Calculated properties

At the MACE-MPA-0 (machine-learned potential) level, hafnium nickel silicide (HfNiSi) in I4/mmm, tetragonal shows a volume of 15.0 A^3/atom.

According to MACE-MPA-0 (machine-learned potential), Cd2 Mg1 Se2 Te2 Zn1 in Cm, monoclinic has a K0 of 40 GPa.

At the PET-OMat-S (machine-learned potential) level, Ag4 S2 Se3 Sn2 Te1 in P1, triclinic shows a volume of 28.2 A^3/atom.

According to HSE06, yttrium fluoroselenide (YSeF) in P4/nmm, tetragonal has a formation enthalpy of -2.64 eV per atom.

At the HSE06 level, Ge1 Mn1 Na2 S4 in I-4, tetragonal shows a CBM effective mass of 0.82 mₑ.

According to PBEsol, WC-type niobium nitride in P-6m2, hexagonal (external pressure of 5 GPa) has an electronic density of states near the Fermi level (within about 0.2 eV) of 0.124 states/eV per atom, a shear modulus (VRH average) of 237.2 GPa, an isotropic Young's modulus in the Voigt–Reuss–Hill (VRH) scheme of 583.5 GPa, a C11 of 634.0 GPa, a C12 of 238.9 GPa and a C13 of 164.7 GPa. When NbN (phase not stated) at ambient pressure is measured, the shear modulus is 156 GPa (isotropic average). When NbN (ε, hexagonal, P63/mmc) at ambient pressure is measured, the Young's modulus is 480 GPa.

According to PET-OMat-S (machine-learned potential), HfZnBi in I4/mmm has a volume of 22.8 A^3/atom.

According to rVV10, I2 Sn3 Te2 in C2/m, monoclinic has a formation enthalpy of -0.53 eV per atom.

At the MACE-MPA-0 (machine-learned potential) level, intermetallic HfNb₂Au₉ in P-3m1, trigonal shows a C44 of 16.96 GPa, a VRH Poisson's ratio of 0.438, a longitudinal acoustic velocity (polycrystalline average) of 3.288 km/s, a S-wave velocity of the polycrystalline material of 1.096 km/s and a Debye temperature derived from elastic moduli of 140.5 K.

According to rVV10, Bi2 O1 S2 in P4/nmm, tetragonal (-3% isotropic strain within the (110) plane) has a strain energy of 20.55 meV atom⁻¹ and a mean in-plane stress (negative in compression) of -5.177 GPa.

At the r2SCAN level, Al1 C2 Cs1 S6 in R-3, rhombohedral shows a length of lattice vector a of 5.786 Å, a unit-cell edge length c of 25.38 Å, a ρ of 2.548 g/cm^3 and a nearest-neighbor distance averaged over all atoms of 1.966 Å.

According to rev-vdW-DF2, intermetallic ScRhZnAu in Pmmm, orthorhombic has an electronic density of states near the Fermi level (within about 0.2 eV) of 0.503 states/eV per atom and a mean Fermi speed of 4.706 10⁵ m/s.

At the PBEsol level, magnesium mercury zinc sulfide (Mg₂Hg₂ZnS₅) in R3m, rhombohedral (remark: without LO-TO splitting) shows a highest-frequency Γ mode without LO–TO splitting of 380 cm⁻¹.

At the PBEsol level, indium gallium aluminum phosphide (In₂Ga₂AlP₅) in I-4m2, tetragonal shows a CBM effective mass of 0.14 mₑ.

At the PBEsol level, intermetallic CaCd₂Ag₂ in I4/mmm, tetragonal (cell parameters taken from CaAu₂Ag₂) shows a ρ0λ along c of 10.08 10⁻¹⁶ Ω m².

According to SG4, potassium indium gallium hydride (K₂InGaH₄) in Amm2, orthorhombic has a CBM effective mass of 0.13 mₑ.

At the r2SCAN level, indium gallium antimonide (In₅GaSb₆) in P-4m2, tetragonal (remark: without LO-TO splitting) shows a highest-frequency Γ mode without LO–TO splitting of 201 cm⁻¹.

At the PBEsol+SOC level, palladium gold gallium phosphide (Pd₄AuGaP) in P4/mmm, tetragonal (remark: doubtful) shows an electronic density of states near the Fermi level (within about 0.2 eV) of 0.366 states/eV per atom.

According to PET-OMat-S (machine-learned potential), niobium tungsten ruthenium silicide (NbWRu₆Si₄) in I4/mmm, tetragonal (external pressure of 2 GPa) has a volume of 13.4 A^3/atom.

According to r2SCAN, Hf2VCN2 in Imm2 (remark: not the ground state; doubtful) has a computed Eg of 0.00 eV.

At the LDA level, Cd1 Mg1 S2 Se2 Zn2 in C2, monoclinic (-2.25% isotropic strain within the (001) plane) shows a volume of 22.3 A^3/atom.

At the PBEsol level, I1 O6 Pb1 Sc1 in P312, trigonal shows a K0 of 92 GPa.

According to rev-vdW-DF2, titanium rhenium boride (Ti₂ReB₂) in P4/mbm, tetragonal has a computed Eg of 0.00 eV.

According to PBEsol, sodium lithium niobium oxide (Na₂LiNb₃O₆) in Cm, monoclinic has an orientationally averaged electronic relative permittivity εr,∞ of 8.045 and a static refractive index n(0) averaged over directions of 2.836.